Calculated properties

According to transition-state theory with Eckart tunneling on r²SCAN-D4//ωB97X-D3(BJ), the gas-phase protolysis Ru(EtCp)(dmpd) + N2H4 → Ru(NH2NH)(dmpd) + EtCpH (EtCpH: 1-ethylcyclopentadiene, dmpd: 2,4-dimethylpentadienyl) (remark: the same calculation in ωB97M-V missed its lab check on rates; part of the path wasn't followed, so the barrier may be higher) has a log10 of the bimolecular rate constant in cm³/(molecule·s) at 100 °C (high-pressure limit) of -32.2, a log10 of the bimolecular rate constant in cm³/(molecule·s) at 200 °C (high-pressure limit) of -28.6, a log10 of the bimolecular rate constant in cm³/(molecule·s) at 300 °C (high-pressure limit) of -26.2 and a log10 of the bimolecular rate constant in cm³/(molecule·s) at 400 °C (high-pressure limit) of -24.6.
At the transition-state theory with Eckart tunneling on ωB97M-V//ωB97X-D3(BJ) level, the gas-phase abstraction SiCl(CH3)3 + SiH3 → Si(CH3)3 + SiH3Cl shows a log10 of the bimolecular rate constant in cm³/(molecule·s) at 100 °C (high-pressure limit) of -27.0, a log10 of the bimolecular rate constant in cm³/(molecule·s) at 200 °C (high-pressure limit) of -24.1, a log10 of the bimolecular rate constant in cm³/(molecule·s) at 300 °C (high-pressure limit) of -22.2 and a log10 of the bimolecular rate constant in cm³/(molecule·s) at 400 °C (high-pressure limit) of -20.8.
At the transition-state theory with Eckart tunneling on PW6B95-D3(BJ)//ωB97X-D3(BJ) level, the gas-phase silylation reaction Al(CH3)2Cl + SiH2Cl2 → Al(SiHCl2)(CH3)2 + HCl (remark: not checked against measurements) shows a log10 of the bimolecular rate constant in cm³/(molecule·s) at 100 °C (high-pressure limit) of -36.5, a log10 of the bimolecular rate constant in cm³/(molecule·s) at 200 °C (high-pressure limit) of -31.8, a log10 of the bimolecular rate constant in cm³/(molecule·s) at 300 °C (high-pressure limit) of -28.7 and a log10 of the bimolecular rate constant in cm³/(molecule·s) at 400 °C (high-pressure limit) of -26.5.
According to transition-state theory with Eckart tunneling on PW6B95-D3(BJ)//ωB97X-D3(BJ) (ωB97X-V for some structures), the homogeneous gas reaction in which WCl6 and BH3 swap ligands to yield WHCl5 and BH2Cl (remark: not checked against measurements; one step's saddle wasn't found in DFT) has a log10 of the bimolecular rate constant in cm³/(molecule·s) at 100 °C (high-pressure limit) of -14.5, a log10 of the bimolecular rate constant in cm³/(molecule·s) at 200 °C (high-pressure limit) of -14.0, a log10 of the bimolecular rate constant in cm³/(molecule·s) at 300 °C (high-pressure limit) of -13.6 and a log10 of the bimolecular rate constant in cm³/(molecule·s) at 400 °C (high-pressure limit) of -13.3.